Relaxed structures from a DFT study of the ligand transfer F* + TiCl4 → Cl* + TiFCl3, which hands Cl to the added Al atom (originally bonded to 5 F; already with 1 Cl in place of as many F) on α-AlF3(01-12) with one added AlF3 unit

They can include metastable forms and reference structures, such as a clean host or a free molecule. Learned potentials proposed many of the starting structures, and made any amorphous part.

A slab (Al49Cl5F146Ti), relaxed in r2SCAN+rVV10 with the first 56 atoms held:
201
Lattice="13.872 0 0 0.5614 13.8607 0 0 0 32.5" pbc="T T F"
F 6.68 0.451 6
F 13.616 0.451 6.001
F 3.353 3.916 6
F 10.285 3.914 6.001
F 6.958 7.379 6.001
F 13.898 7.383 6
F 3.633 10.847 6
F 10.57 10.849 6.001
F 1.965 0.369 7.363
F 8.901 0.369 7.363
F 3.991 1.794 7.396
F 10.927 1.794 7.397
F 5.574 3.834 7.363
F 12.509 3.834 7.362
F 0.663 5.26 7.395
F 7.6 5.259 7.396
F 2.246 7.3 7.363
F 9.181 7.299 7.362
F 4.272 8.725 7.396
F 11.207 8.725 7.395
F 5.854 10.765 7.363
F 12.791 10.765 7.363
F 0.944 12.19 7.396
F 7.88 12.19 7.396
Al 0.153 0.141 7.579
Al 7.089 0.141 7.579
Al 3.762 3.606 7.579
Al 10.697 3.606 7.58
Al 0.434 7.072 7.579
Al 7.37 7.071 7.579
Al 4.042 10.536 7.579
Al 10.978 10.537 7.579
Al 3.605 0.18 7.966
Al 10.541 0.18 7.967
Al 0.277 3.646 7.966
Al 7.214 3.645 7.967
Al 3.886 7.111 7.966
Al 10.822 7.111 7.965
Al 0.559 10.576 7.966
Al 7.494 10.576 7.966
F 6.93 1.913 8.076
F 13.866 1.913 8.076
F 2.002 3.298 8.083
F 8.938 3.297 8.086
F 3.603 5.378 8.076
F 10.539 5.378 8.075
F 5.611 6.763 8.085
F 12.546 6.763 8.082
F 7.211 8.843 8.075
F 14.147 8.843 8.077
F 2.283 10.227 8.084
F 9.219 10.228 8.083
F 3.883 12.308 8.076
F 10.819 12.308 8.077
F 5.891 13.693 8.084
F 12.827 13.693 8.084
F 4.096 3.336 9.45
F 11.032 3.357 9.427
F 7.75 6.801 9.423
F 0.799 6.866 9.436
F 4.403 10.262 9.448
F 11.349 10.278 9.428
F 8.041 13.735 9.424
F 1.08 13.787 9.452
F 3.291 0.607 9.606
F 10.246 0.607 9.623
F 13.872 4.016 9.605
F 6.948 4.065 9.625
F 3.552 7.54 9.602
F 10.52 7.537 9.619
F 14.122 10.939 9.621
F 7.178 10.994 9.617
F 5.471 0.587 10.845
F 4.272 5.454 10.848
F 5.728 7.511 10.849
F 12.398 0.632 10.94
F 7.645 2.011 10.91
F 11.201 5.498 10.907
F 7.877 8.939 10.894
F 2.411 10.969 10.922
F 9.333 11.003 10.878
F 4.559 12.375 10.88
F 11.493 12.424 10.892
F 9.07 4.096 10.982
F 12.665 7.595 10.953
F 0.945 8.93 11.034
Al 7.217 0.273 11.143
F 0.685 2.019 11.071
F 2.124 4.048 11.056
Al 7.476 7.2 11.137
Al 11.085 10.686 11.145
Al 0.276 0.261 11.214
Al 3.901 3.717 11.199
Al 10.809 3.748 11.158
Al 0.54 7.202 11.198
Al 4.156 10.645 11.199
Al 3.754 0.249 11.307
Al 0.368 3.768 11.334
Al 4.01 7.178 11.301
Al 10.683 0.293 11.369
Al 7.356 3.737 11.382
F 13.938 5.522 11.434
Al 10.948 7.233 11.362
Al 0.681 10.678 11.361
Al 7.625 10.672 11.356
F 12.502 3.366 11.508
F 14.278 12.419 11.537
F 3.511 2.003 11.638
F 10.391 2.053 11.634
F 5.632 3.356 11.561
F 7.081 5.503 11.627
F 2.271 6.836 11.594
F 9.19 6.89 11.616
F 3.774 8.929 11.626
F 10.669 8.994 11.619
F 5.884 10.327 11.621
F 12.792 10.351 11.624
F 7.378 12.436 11.621
F 2.576 13.771 11.589
F 9.489 13.806 11.623
F 6.884 0.74 12.889
F 3.83 4.193 12.934
F 10.68 4.213 12.942
F 7.132 7.655 12.88
F 10.759 11.164 12.881
F 13.881 0.493 12.973
F 4.423 6.865 13.01
F 0.3 7.375 13.016
F 3.897 11.05 12.971
F 4.786 13.758 12.992
F 11.059 0.018 13.094
F 7.688 3.491 13.13
F 0.396 3.871 13.088
F 11.322 6.983 13.085
F 8.009 10.393 13.083
F 1.063 10.535 13.074
F 2.186 0.667 14.237
F 4.338 2.039 14.299
F 9.046 0.648 14.418
F 11.226 2.179 14.398
F 2.385 7.528 14.421
F 9.289 7.616 14.363
F 4.51 8.974 14.382
F 11.472 9.126 14.443
F 5.997 11.001 14.443
F 12.902 11.147 14.414
F 8.133 12.539 14.418
Al 7.309 0.412 14.533
F 2.226 3.39 14.479
F 7.856 5.612 14.492
Al 7.561 7.344 14.524
Al 11.17 10.862 14.532
Al 10.914 3.898 14.63
F 5.72 4.07 14.638
F 1.286 12.534 14.634
Al 3.902 0.335 14.715
Al 0.432 0.411 14.73
F 13.896 2.132 14.69
Al 3.973 3.768 14.684
Al 4.26 10.731 14.701
Al 4.143 7.235 14.754
Al 0.637 7.327 14.774
Al 10.832 0.427 14.92
Al 0.53 3.798 14.876
Al 11.037 7.379 14.903
F 0.385 9.05 14.898
Al 0.776 10.814 14.893
Al 7.75 10.786 14.919
Al 7.483 3.848 15
F 0.892 5.545 14.951
F 5.659 0.067 15.125
F 9.286 3.529 15.123
F 12.62 4.141 15.117
F 3.75 5.508 15.093
F 10.678 5.58 15.1
F 5.914 6.984 15.089
F 2.555 10.385 15.074
F 9.546 10.494 15.101
F 4.085 12.481 15.096
F 12.599 0.084 15.162
F 7.176 2.033 15.194
F 12.804 7.025 15.151
F 7.417 8.974 15.165
F 11.014 12.494 15.169
F 1.069 0.836 16.41
F 3.497 0.856 16.377
F 3.595 3.277 16.406
F 3.885 7.651 16.445
F 10.507 0.907 16.484
F 10.688 7.779 16.483
F 0.486 11.005 16.528
F 7.5 11.219 16.509
F 1.044 3.381 16.564
F 7.319 4.254 16.606
Al 2.297 2.085 16.994
Cl 4.597 10.324 17.099
Cl 1.151 7.52 17.218
Ti 3.055 8.735 17.898
Cl 2.361 2.044 19.064
Cl 1.939 10.166 19.062
Cl 4.035 7.608 19.442

A slab (Al49Cl5F146Ti), relaxed in r2SCAN+rVV10 with the first 56 atoms held:
201
Lattice="13.872 0 0 0.5614 13.8607 0 0 0 32.5" pbc="T T F"
F 6.68 0.451 6
F 13.616 0.451 6.001
F 3.353 3.916 6
F 10.285 3.914 6.001
F 6.958 7.379 6.001
F 13.898 7.383 6
F 3.633 10.847 6
F 10.57 10.849 6.001
F 1.965 0.369 7.363
F 8.901 0.369 7.363
F 3.991 1.794 7.396
F 10.927 1.794 7.397
F 5.574 3.834 7.363
F 12.509 3.834 7.362
F 0.663 5.26 7.395
F 7.6 5.259 7.396
F 2.246 7.3 7.363
F 9.181 7.299 7.362
F 4.272 8.725 7.396
F 11.207 8.725 7.395
F 5.854 10.765 7.363
F 12.791 10.765 7.363
F 0.944 12.19 7.396
F 7.88 12.19 7.396
Al 0.153 0.141 7.579
Al 7.089 0.141 7.579
Al 3.762 3.606 7.579
Al 10.697 3.606 7.58
Al 0.434 7.072 7.579
Al 7.37 7.071 7.579
Al 4.042 10.536 7.579
Al 10.978 10.537 7.579
Al 3.605 0.18 7.966
Al 10.541 0.18 7.967
Al 0.277 3.646 7.966
Al 7.214 3.645 7.967
Al 3.886 7.111 7.966
Al 10.822 7.111 7.965
Al 0.559 10.576 7.966
Al 7.494 10.576 7.966
F 6.93 1.913 8.076
F 13.866 1.913 8.076
F 2.002 3.298 8.083
F 8.938 3.297 8.086
F 3.603 5.378 8.076
F 10.539 5.378 8.075
F 5.611 6.763 8.085
F 12.546 6.763 8.082
F 7.211 8.843 8.075
F 14.147 8.843 8.077
F 2.283 10.227 8.084
F 9.219 10.228 8.083
F 3.883 12.308 8.076
F 10.819 12.308 8.077
F 5.891 13.693 8.084
F 12.827 13.693 8.084
F 11.035 3.354 9.427
F 0.812 6.848 9.406
F 7.744 6.79 9.416
F 4.401 10.267 9.449
F 11.362 10.27 9.422
F 4.092 3.35 9.454
F 8.028 13.748 9.458
F 1.079 13.784 9.457
F 3.304 0.617 9.603
F 10.25 0.602 9.625
F 6.951 4.045 9.629
F 13.872 4.022 9.606
F 3.559 7.527 9.614
F 10.496 7.541 9.61
F 7.164 11.014 9.601
F 14.138 10.954 9.628
F 7.875 8.93 10.843
F 5.484 0.59 10.896
F 12.402 0.62 10.933
F 4.262 5.467 10.877
F 11.193 5.495 10.896
F 5.721 7.512 10.861
F 12.651 7.596 10.886
F 9.347 10.996 10.85
F 4.566 12.38 10.874
F 11.513 12.414 10.887
F 7.644 1.998 10.972
F 9.068 4.087 10.981
F 0.951 8.939 10.967
F 2.416 10.979 10.956
F 0.678 2.029 11.084
F 2.115 4.063 11.061
Al 0.532 7.219 11.129
Al 7.466 7.193 11.126
Al 11.1 10.682 11.135
Al 0.278 0.258 11.216
Al 7.226 0.262 11.216
Al 3.897 3.728 11.206
Al 10.805 3.742 11.157
Al 4.166 10.651 11.201
Al 3.756 0.26 11.299
Al 0.364 3.782 11.339
Al 4.004 7.188 11.346
Al 10.939 7.23 11.341
Al 7.632 10.661 11.297
Al 10.69 0.285 11.371
Al 7.351 3.73 11.391
F 13.933 5.549 11.429
Al 0.695 10.669 11.387
F 12.502 3.378 11.513
F 3.499 2.014 11.628
F 10.402 2.046 11.635
F 5.624 3.362 11.565
F 7.079 5.501 11.619
F 2.244 6.857 11.599
F 9.184 6.894 11.608
F 3.768 8.945 11.625
F 10.674 8.992 11.614
F 5.899 10.319 11.61
F 12.803 10.337 11.629
F 7.391 12.405 11.634
F 14.296 12.406 11.581
F 2.576 13.776 11.578
F 9.51 13.78 11.629
F 3.817 4.2 12.935
F 10.678 4.21 12.941
F 14.091 7.497 12.927
F 7.137 7.66 12.866
F 10.781 11.161 12.877
F 13.866 0.505 12.964
F 6.951 0.649 12.993
F 8.065 10.32 13.005
F 3.929 11.058 12.971
F 4.767 13.78 12.974
F 11.069 0.009 13.096
F 7.687 3.505 13.131
F 0.381 3.936 13.098
F 4.396 6.928 13.065
F 11.317 6.969 13.062
F 1.056 10.422 13.12
F 2.163 0.701 14.207
F 4.323 2.071 14.294
F 11.226 2.172 14.406
F 2.334 7.516 14.364
F 9.272 7.604 14.361
F 4.549 9.03 14.439
F 11.472 9.101 14.394
F 6.056 11.041 14.407
F 8.144 12.46 14.396
F 9.072 0.615 14.461
F 2.208 3.428 14.484
F 7.856 5.6 14.476
Al 7.534 7.316 14.51
Al 11.214 10.84 14.519
F 12.948 11.058 14.458
Al 10.903 3.888 14.629
F 5.709 4.097 14.644
Al 0.607 7.334 14.604
F 1.284 12.527 14.588
Al 0.427 0.412 14.715
Al 3.873 0.376 14.677
Al 7.339 0.358 14.725
F 13.894 2.147 14.669
Al 3.963 3.805 14.692
Al 7.804 10.722 14.741
Al 4.296 10.77 14.705
Al 10.842 0.415 14.929
Al 0.516 3.817 14.883
Al 4.103 7.29 14.891
Al 11.021 7.368 14.878
Al 7.467 3.843 14.995
F 0.866 5.601 15.006
Al 0.842 10.798 14.974
F 4.062 12.521 15.037
F 5.596 0.026 15.093
F 9.282 3.522 15.125
F 12.609 4.149 15.121
F 3.725 5.519 15.092
F 10.676 5.58 15.093
F 5.919 6.995 15.114
F 12.809 7.046 15.105
F 7.424 8.982 15.11
F 2.616 10.441 15.135
F 9.567 10.464 15.07
F 12.607 0.074 15.153
F 7.141 2.059 15.155
F 0.496 8.976 15.159
F 11.052 12.458 15.172
F 3.467 0.876 16.347
F 1.053 0.846 16.393
F 3.572 3.286 16.41
F 10.564 0.881 16.507
F 3.766 7.694 16.474
F 10.702 7.796 16.458
F 7.586 11.072 16.45
F 1.015 3.397 16.565
F 7.334 4.26 16.602
F 0.505 11.107 16.575
Al 2.273 2.103 16.984
Cl 4.879 10.704 17.132
Cl 8.171 13.733 17.137
Ti 6.659 12.073 17.869
Cl 5.358 13.49 18.856
Cl 2.294 2.068 19.056
Cl 7.589 11.062 19.515

A slab (Al49Cl2F145), relaxed in r2SCAN+rVV10 with the first 56 atoms held:
196
Lattice="13.872 0 0 0.5614 13.8607 0 0 0 32.5" pbc="T T F"
F 6.68 0.451 6
F 13.616 0.451 6.001
F 3.353 3.916 6
F 10.285 3.914 6.001
F 6.958 7.379 6.001
F 13.898 7.383 6
F 3.633 10.847 6
F 10.57 10.849 6.001
F 1.965 0.369 7.363
F 8.901 0.369 7.363
F 3.991 1.794 7.396
F 10.927 1.794 7.397
F 5.574 3.834 7.363
F 12.509 3.834 7.362
F 0.663 5.26 7.395
F 7.6 5.259 7.396
F 2.246 7.3 7.363
F 9.181 7.299 7.362
F 4.272 8.725 7.396
F 11.207 8.725 7.395
F 5.854 10.765 7.363
F 12.791 10.765 7.363
F 0.944 12.19 7.396
F 7.88 12.19 7.396
Al 0.153 0.141 7.579
Al 7.089 0.141 7.579
Al 3.762 3.606 7.579
Al 10.697 3.606 7.58
Al 0.434 7.072 7.579
Al 7.37 7.071 7.579
Al 4.042 10.536 7.579
Al 10.978 10.537 7.579
Al 3.605 0.18 7.966
Al 10.541 0.18 7.967
Al 0.277 3.646 7.966
Al 7.214 3.645 7.967
Al 3.886 7.111 7.966
Al 10.822 7.111 7.965
Al 0.559 10.576 7.966
Al 7.494 10.576 7.966
F 6.93 1.913 8.076
F 13.866 1.913 8.076
F 2.002 3.298 8.083
F 8.938 3.297 8.086
F 3.603 5.378 8.076
F 10.539 5.378 8.075
F 5.611 6.763 8.085
F 12.546 6.763 8.082
F 7.211 8.843 8.075
F 14.147 8.843 8.077
F 2.283 10.227 8.084
F 9.219 10.228 8.083
F 3.883 12.308 8.076
F 10.819 12.308 8.077
F 5.891 13.693 8.084
F 12.827 13.693 8.084
F 11.037 3.35 9.423
F 0.808 6.828 9.412
F 7.744 6.805 9.427
F 4.416 10.257 9.421
F 11.35 10.271 9.426
F 8.038 13.734 9.422
F 4.096 3.346 9.452
F 1.08 13.77 9.463
F 3.293 0.616 9.606
F 10.249 0.606 9.62
F 13.896 4.038 9.612
F 6.957 4.065 9.625
F 3.563 7.535 9.611
F 10.502 7.534 9.613
F 7.18 10.992 9.618
F 14.121 10.965 9.624
F 4.565 12.391 10.842
F 5.474 0.591 10.854
F 12.408 0.603 10.942
F 7.654 2.007 10.905
F 4.27 5.471 10.867
F 11.205 5.487 10.894
F 5.728 7.522 10.867
F 12.659 7.568 10.889
F 0.943 8.929 10.939
F 7.871 8.941 10.901
F 2.404 10.971 10.895
F 9.338 10.995 10.889
F 11.497 12.409 10.881
F 0.694 2.015 11.043
F 9.082 4.091 10.983
Al 7.221 0.273 11.141
F 2.13 4.051 11.081
Al 0.537 7.204 11.135
Al 7.473 7.198 11.145
Al 4.156 10.66 11.139
Al 11.092 10.675 11.145
Al 0.286 0.253 11.224
Al 3.914 3.727 11.203
Al 10.819 3.738 11.156
Al 3.758 0.261 11.313
Al 4.012 7.195 11.339
Al 10.945 7.22 11.347
Al 10.686 0.28 11.357
Al 7.366 3.735 11.382
Al 0.38 3.759 11.351
Al 0.689 10.657 11.374
Al 7.625 10.672 11.358
F 12.516 3.361 11.492
F 13.966 5.526 11.494
F 3.516 2.011 11.64
F 10.405 2.042 11.628
F 5.643 3.351 11.554
F 7.084 5.499 11.626
F 2.255 6.863 11.595
F 9.191 6.885 11.61
F 3.768 8.963 11.612
F 10.683 8.981 11.614
F 5.871 10.348 11.62
F 12.803 10.337 11.623
F 7.378 12.437 11.618
F 14.314 12.399 11.611
F 2.586 13.771 11.6
F 9.491 13.796 11.61
F 6.892 0.732 12.887
F 3.857 4.206 12.926
F 10.718 4.197 12.941
F 14.101 7.514 12.924
F 7.15 7.648 12.886
F 3.85 11.142 12.883
F 10.789 11.144 12.885
F 0.037 0.56 12.975
F 4.762 13.763 13.011
F 7.717 3.482 13.121
F 0.385 3.798 13.122
F 4.41 6.943 13.05
F 11.326 6.957 13.065
F 1.064 10.359 13.1
F 8.001 10.403 13.085
F 11.613 13.851 13.069
F 2.185 0.632 14.347
F 4.343 2.056 14.287
F 2.345 7.494 14.339
F 9.06 0.633 14.39
F 11.267 2.15 14.371
F 9.289 7.587 14.383
F 4.521 9.058 14.391
F 11.454 9.083 14.41
F 5.988 11.024 14.448
F 8.143 12.533 14.433
Al 7.324 0.409 14.531
F 2.266 3.423 14.487
F 7.864 5.604 14.497
Al 7.549 7.335 14.539
Al 4.25 10.795 14.531
Al 11.185 10.823 14.538
F 12.933 11.014 14.471
F 1.266 12.458 14.454
Al 10.956 3.864 14.629
F 5.763 4.074 14.615
Al 0.622 7.31 14.598
Al 0.419 0.326 14.735
Al 4.017 3.809 14.676
Al 3.922 0.366 14.756
F 0.111 2.076 14.831
Al 10.831 0.399 14.891
Al 0.581 3.766 14.926
Al 4.114 7.296 14.875
Al 11.035 7.35 14.891
Al 0.834 10.763 14.949
Al 7.76 10.779 14.928
Al 7.514 3.843 14.998
F 0.883 5.567 14.971
F 12.575 0.009 15.075
F 5.677 0.076 15.124
F 9.322 3.51 15.106
F 12.662 4.093 15.15
F 3.768 5.527 15.068
F 10.729 5.551 15.091
F 5.917 7.011 15.106
F 12.833 7.033 15.101
F 7.429 8.982 15.147
F 2.647 10.462 15.134
F 9.555 10.478 15.105
F 4.139 12.477 15.147
F 11.033 12.461 15.148
F 7.203 2.028 15.184
F 0.532 8.954 15.171
F 10.517 0.895 16.45
F 3.593 0.95 16.412
F 3.716 3.358 16.403
F 3.76 7.742 16.439
F 10.737 7.749 16.479
F 0.55 11.132 16.543
F 7.475 11.203 16.51
F 1.171 3.422 16.613
F 7.364 4.222 16.607
Cl 0.921 0.481 16.992
Al 2.491 2.223 17.157
Cl 2.782 2.414 19.195

A slab (Al49Cl5F146Ti), relaxed in r2SCAN+rVV10 with the first 56 atoms held:
201
Lattice="13.872 0 0 0.5614 13.8607 0 0 0 30" pbc="T T F"
F 6.68 0.451 6
F 13.616 0.451 6.001
F 3.353 3.916 6
F 10.285 3.914 6.001
F 6.958 7.379 6.001
F 13.898 7.383 6
F 3.633 10.847 6
F 10.57 10.849 6
F 1.965 0.369 7.363
F 8.901 0.369 7.363
F 3.991 1.794 7.396
F 10.927 1.794 7.397
F 5.574 3.834 7.363
F 12.509 3.834 7.362
F 0.663 5.26 7.395
F 7.6 5.259 7.396
F 2.246 7.3 7.363
F 9.181 7.299 7.362
F 4.272 8.725 7.396
F 11.207 8.725 7.395
F 5.854 10.765 7.363
F 12.791 10.765 7.363
F 0.944 12.19 7.396
F 7.88 12.19 7.396
Al 0.153 0.141 7.579
Al 7.089 0.141 7.579
Al 3.762 3.606 7.579
Al 10.697 3.606 7.58
Al 0.434 7.072 7.579
Al 7.37 7.071 7.579
Al 4.042 10.536 7.579
Al 10.978 10.537 7.579
Al 3.605 0.18 7.966
Al 10.541 0.18 7.967
Al 0.277 3.646 7.966
Al 7.214 3.645 7.967
Al 3.886 7.111 7.966
Al 10.822 7.111 7.965
Al 0.559 10.576 7.966
Al 7.494 10.576 7.966
F 6.93 1.913 8.076
F 13.866 1.913 8.076
F 2.002 3.298 8.083
F 8.938 3.297 8.086
F 3.603 5.378 8.076
F 10.539 5.378 8.075
F 5.611 6.763 8.085
F 12.546 6.763 8.082
F 7.211 8.843 8.075
F 14.147 8.843 8.077
F 2.283 10.227 8.084
F 9.219 10.228 8.083
F 3.883 12.308 8.076
F 10.819 12.308 8.077
F 5.891 13.693 8.084
F 12.827 13.693 8.084
F 4.096 3.335 9.449
F 11.033 3.356 9.427
F 7.751 6.801 9.423
F 0.799 6.865 9.436
F 4.404 10.262 9.448
F 11.349 10.278 9.428
F 8.041 13.736 9.425
F 1.08 13.787 9.452
F 3.291 0.607 9.606
F 10.246 0.607 9.623
F 13.873 4.016 9.605
F 6.948 4.065 9.624
F 3.551 7.54 9.601
F 10.519 7.537 9.619
F 14.122 10.939 9.621
F 7.178 10.994 9.617
F 5.471 0.587 10.847
F 4.271 5.454 10.848
F 5.728 7.511 10.849
F 12.398 0.632 10.941
F 7.645 2.011 10.911
F 11.201 5.497 10.907
F 7.877 8.939 10.894
F 2.411 10.97 10.923
F 9.333 11.004 10.88
F 4.559 12.375 10.882
F 11.493 12.423 10.894
F 9.07 4.096 10.982
F 12.665 7.595 10.953
F 0.945 8.93 11.035
Al 7.217 0.273 11.144
F 0.685 2.018 11.072
F 2.124 4.048 11.057
Al 7.475 7.2 11.137
Al 11.085 10.686 11.146
Al 0.277 0.26 11.214
Al 3.902 3.716 11.199
Al 10.81 3.747 11.157
Al 0.54 7.201 11.198
Al 4.156 10.644 11.199
Al 3.753 0.249 11.308
Al 0.368 3.768 11.333
Al 4.01 7.178 11.3
Al 10.683 0.293 11.369
Al 7.356 3.737 11.381
F 13.938 5.522 11.436
Al 10.948 7.233 11.362
Al 0.681 10.678 11.361
Al 7.624 10.672 11.356
F 12.502 3.366 11.508
F 14.278 12.419 11.538
F 3.512 2.003 11.639
F 10.392 2.053 11.635
F 5.632 3.356 11.562
F 7.08 5.504 11.626
F 2.27 6.836 11.595
F 9.19 6.891 11.616
F 3.774 8.929 11.626
F 10.669 8.994 11.621
F 5.883 10.328 11.622
F 12.792 10.35 11.626
F 7.378 12.437 11.623
F 2.576 13.771 11.59
F 9.489 13.807 11.625
F 6.885 0.741 12.89
F 3.831 4.192 12.933
F 10.681 4.212 12.941
F 7.131 7.657 12.879
F 10.759 11.162 12.883
F 13.882 0.493 12.974
F 4.423 6.865 13.009
F 0.298 7.376 13.015
F 3.895 11.051 12.971
F 4.786 13.758 12.992
F 11.059 0.017 13.093
F 7.689 3.49 13.129
F 0.397 3.868 13.087
F 11.323 6.984 13.085
F 8.009 10.394 13.083
F 1.062 10.535 13.075
F 2.188 0.665 14.24
F 4.34 2.039 14.301
F 9.047 0.649 14.419
F 11.228 2.177 14.397
F 2.385 7.529 14.421
F 9.288 7.618 14.357
F 4.509 8.974 14.383
F 5.996 11.001 14.444
F 12.901 11.147 14.414
F 8.132 12.541 14.42
Al 7.31 0.415 14.535
F 2.227 3.388 14.479
F 7.857 5.613 14.486
Al 7.561 7.346 14.523
F 11.47 9.126 14.451
Al 11.169 10.862 14.534
Al 10.915 3.895 14.629
F 5.721 4.068 14.645
F 1.287 12.534 14.639
Al 3.903 0.334 14.717
Al 0.433 0.41 14.731
F 13.897 2.131 14.692
Al 3.974 3.768 14.683
Al 4.258 10.731 14.701
Al 4.142 7.235 14.752
Al 0.636 7.327 14.773
Al 10.833 0.426 14.919
Al 0.53 3.797 14.875
Al 11.035 7.377 14.903
F 0.384 9.05 14.898
Al 0.775 10.814 14.894
Al 7.749 10.787 14.919
Al 7.485 3.851 14.999
F 0.891 5.544 14.951
F 5.66 0.069 15.128
F 9.287 3.525 15.121
F 12.621 4.14 15.117
F 3.751 5.508 15.092
F 10.678 5.577 15.097
F 5.914 6.985 15.088
F 2.555 10.387 15.077
F 9.545 10.495 15.103
F 4.085 12.48 15.1
F 12.6 0.083 15.165
F 7.177 2.036 15.197
F 12.802 7.027 15.154
F 7.418 8.975 15.164
F 11.014 12.494 15.171
F 1.071 0.836 16.412
F 3.498 0.856 16.378
F 3.598 3.277 16.405
F 3.883 7.65 16.443
F 10.509 0.906 16.483
F 10.685 7.773 16.483
F 0.483 11.004 16.528
F 7.498 11.223 16.508
F 1.046 3.382 16.564
F 7.321 4.259 16.605
Al 2.298 2.087 16.995
Cl 4.596 10.319 17.101
Cl 1.147 7.52 17.214
Ti 3.054 8.728 17.899
Cl 2.366 2.056 19.065
Cl 1.943 10.162 19.065
Cl 4.022 7.581 19.438

A slab (Al49Cl5F146Ti), relaxed in r2SCAN+rVV10 with the first 56 atoms held:
201
Lattice="13.872 0 0 0.5614 13.8607 0 0 0 30" pbc="T T F"
F 6.68 0.451 6
F 13.616 0.451 6.001
F 3.353 3.916 6
F 10.285 3.914 6.001
F 6.958 7.379 6.001
F 13.898 7.383 6
F 3.633 10.847 6
F 10.57 10.849 6
F 1.965 0.369 7.363
F 8.901 0.369 7.363
F 3.991 1.794 7.396
F 10.927 1.794 7.397
F 5.574 3.834 7.363
F 12.509 3.834 7.362
F 0.663 5.26 7.395
F 7.6 5.259 7.396
F 2.246 7.3 7.363
F 9.181 7.299 7.362
F 4.272 8.725 7.396
F 11.207 8.725 7.395
F 5.854 10.765 7.363
F 12.791 10.765 7.363
F 0.944 12.19 7.396
F 7.88 12.19 7.396
Al 0.153 0.141 7.579
Al 7.089 0.141 7.579
Al 3.762 3.606 7.579
Al 10.697 3.606 7.58
Al 0.434 7.072 7.579
Al 7.37 7.071 7.579
Al 4.042 10.536 7.579
Al 10.978 10.537 7.579
Al 3.605 0.18 7.966
Al 10.541 0.18 7.967
Al 0.277 3.646 7.966
Al 7.214 3.645 7.967
Al 3.886 7.111 7.966
Al 10.822 7.111 7.965
Al 0.559 10.576 7.966
Al 7.494 10.576 7.966
F 6.93 1.913 8.076
F 13.866 1.913 8.076
F 2.002 3.298 8.083
F 8.938 3.297 8.086
F 3.603 5.378 8.076
F 10.539 5.378 8.075
F 5.611 6.763 8.085
F 12.546 6.763 8.082
F 7.211 8.843 8.075
F 14.147 8.843 8.077
F 2.283 10.227 8.084
F 9.219 10.228 8.083
F 3.883 12.308 8.076
F 10.819 12.308 8.077
F 5.891 13.693 8.084
F 12.827 13.693 8.084
F 11.035 3.355 9.427
F 0.812 6.847 9.406
F 7.744 6.789 9.417
F 4.402 10.267 9.449
F 11.362 10.271 9.422
F 4.091 3.349 9.453
F 8.028 13.748 9.458
F 1.079 13.784 9.457
F 3.303 0.616 9.603
F 10.25 0.603 9.624
F 6.951 4.045 9.629
F 13.872 4.022 9.606
F 3.56 7.526 9.614
F 10.496 7.542 9.61
F 7.164 11.014 9.601
F 14.138 10.955 9.628
F 7.875 8.93 10.843
F 5.484 0.589 10.896
F 12.402 0.62 10.933
F 4.262 5.467 10.877
F 11.193 5.495 10.896
F 5.721 7.512 10.862
F 12.652 7.596 10.886
F 9.347 10.996 10.85
F 4.566 12.38 10.874
F 11.513 12.415 10.887
F 7.643 1.998 10.971
F 9.067 4.087 10.981
F 0.951 8.939 10.967
F 2.417 10.979 10.955
F 0.678 2.029 11.084
F 2.114 4.063 11.061
Al 0.532 7.219 11.128
Al 7.466 7.192 11.126
Al 11.1 10.683 11.135
Al 0.277 0.258 11.217
Al 7.226 0.261 11.215
Al 3.897 3.728 11.206
Al 10.804 3.743 11.157
Al 4.167 10.651 11.201
Al 3.756 0.26 11.299
Al 0.364 3.782 11.339
Al 4.005 7.188 11.347
Al 10.939 7.231 11.341
Al 7.632 10.66 11.297
Al 10.69 0.286 11.371
Al 7.35 3.73 11.391
F 13.932 5.549 11.429
Al 0.695 10.669 11.387
F 12.501 3.378 11.513
F 3.499 2.013 11.628
F 10.401 2.047 11.635
F 5.624 3.362 11.565
F 7.079 5.501 11.619
F 2.244 6.857 11.599
F 9.184 6.894 11.609
F 3.768 8.945 11.625
F 10.674 8.993 11.614
F 5.899 10.318 11.61
F 12.804 10.337 11.629
F 7.391 12.404 11.634
F 14.296 12.405 11.581
F 2.576 13.776 11.578
F 9.509 13.78 11.628
F 3.815 4.2 12.935
F 10.678 4.211 12.942
F 14.091 7.497 12.926
F 7.137 7.659 12.867
F 10.783 11.163 12.877
F 13.865 0.504 12.965
F 6.949 0.649 12.992
F 8.067 10.318 13.004
F 3.93 11.058 12.971
F 4.766 13.779 12.974
F 11.069 0.01 13.096
F 7.687 3.505 13.131
F 0.379 3.936 13.099
F 4.397 6.928 13.065
F 11.316 6.97 13.063
F 1.057 10.422 13.12
F 2.162 0.7 14.208
F 4.322 2.07 14.294
F 11.225 2.175 14.405
F 2.335 7.517 14.363
F 9.272 7.603 14.364
F 4.55 9.029 14.439
F 11.473 9.103 14.392
F 6.058 11.04 14.406
F 8.144 12.458 14.395
F 9.071 0.613 14.458
F 2.207 3.428 14.484
F 7.856 5.599 14.48
Al 7.534 7.315 14.511
Al 11.216 10.842 14.519
F 12.95 11.059 14.46
Al 10.902 3.891 14.63
F 5.708 4.096 14.641
Al 0.607 7.334 14.603
F 1.284 12.527 14.59
Al 0.425 0.412 14.716
Al 3.872 0.376 14.677
Al 7.338 0.355 14.724
F 13.893 2.147 14.669
Al 3.962 3.804 14.692
Al 7.805 10.721 14.74
Al 4.298 10.769 14.705
Al 10.841 0.418 14.928
Al 0.515 3.817 14.884
Al 4.103 7.289 14.891
Al 11.022 7.371 14.879
Al 7.466 3.841 14.995
F 0.866 5.6 15.006
Al 0.844 10.797 14.974
F 4.062 12.52 15.037
F 5.595 0.025 15.092
F 9.281 3.524 15.125
F 12.608 4.15 15.121
F 3.725 5.518 15.092
F 10.676 5.583 15.096
F 5.919 6.994 15.115
F 12.81 7.046 15.106
F 7.424 8.981 15.11
F 2.618 10.439 15.133
F 9.569 10.465 15.069
F 12.605 0.076 15.155
F 7.14 2.057 15.153
F 0.496 8.975 15.158
F 11.053 12.46 15.173
F 3.466 0.875 16.348
F 1.052 0.846 16.394
F 3.571 3.286 16.41
F 7.589 11.07 16.449
F 10.556 0.89 16.504
F 3.765 7.695 16.473
F 10.706 7.806 16.458
F 1.014 3.396 16.564
F 7.326 4.247 16.603
F 0.516 11.102 16.577
Al 2.272 2.102 16.984
Cl 4.881 10.702 17.131
Cl 8.171 13.732 17.136
Ti 6.662 12.069 17.869
Cl 5.362 13.484 18.859
Cl 2.294 2.066 19.056
Cl 7.597 11.053 19.51
